DFT results

monoclinic B5As3Sb2 [No. 5]; r2SCAN meta-GGA; shortest distance between two atoms: 2.074 Å
monoclinic MgSiPAs [No. 9]; HSE06 hybrid DFT; shortest distance between two atoms: 2.253 Å
monoclinic copper iodide Cu2I3 [No. 9]; r2SCAN meta-GGA; shortest distance between two atoms: 2.530 Å
RhCo4Pt3 [C2/m]; r2SCAN meta-GGA; shortest distance between two atoms: 2.401 Å
cubic Th-Ir-Bi compound ThIrBi [No. 216], (110) facet, 4.8 Å film; r2SCAN meta-GGA (remark: doubtful); shortest distance between two atoms: 2.560 Å
trigonal Mn-Fe-Co-Ni compound MnFeCoNi [No. 156], (11-20) facet, 4.9 Å film; DFT (PBEsol); shortest distance between two atoms: 2.297 Å
Hf2CoSn [P21/m]; r2SCAN meta-GGA; shortest distance between two atoms: 2.549 Å
monoclinic yttrium scandium phosphide YSc5P6 [No. 12]; r2SCAN meta-GGA; shortest distance between two atoms: 2.633 Å
PtNi2 [C2/m]; DFT (PBEsol); shortest distance between two atoms: 2.519 Å
monoclinic Au-In-Bi compound Au3In2Bi2 [No. 12]; DFT (PBEsol); shortest distance between two atoms: 2.794 Å
monoclinic calcium rhodium antimonide Ca2Rh2Sb [No. 15]; r2SCAN meta-GGA; shortest distance between two atoms: 2.620 Å
monoclinic Mg-Ni-In compound MgNi6In5 [No. 12]; r2SCAN meta-GGA; shortest distance between two atoms: 2.639 Å
monoclinic Ta-Nb-Mo compound TaNb6Mo2 [No. 12]; r2SCAN meta-GGA; shortest distance between two atoms: 2.772 Å
monoclinic TiRb2Br4I2 [No. 12]; HSE06 hybrid DFT; shortest distance between two atoms: 2.492 Å
monoclinic barium gallium tin arsenide Ba2GaSnAs [No. 11]; r2SCAN meta-GGA; shortest distance between two atoms: 2.386 Å
monoclinic Sr-Ca-Zn compound SrCa3Zn [No. 8]; r2SCAN meta-GGA; shortest distance between two atoms: 3.038 Å